RPBE//rev-vdW-DF2 predicts that the bond scission of adsorbed SiFN(CH3)2 that gives N(CH3)2* and SiF* on the Si-terminated (110) surface of Mo3Si (remark: not checked against measurements) has a reaction energy (each species adsorbed separately) of 0.34 eV.
ωB97M-V//ωB97X-D3(BJ) predicts that gaseous Ti(NH2)(NMe2) (name: amido(dimethylamido)titanium) (remark: not checked against measurements; a structure keeps a stray imaginary mode; spin-contaminated) has a vertical electron affinity of 0.27 eV.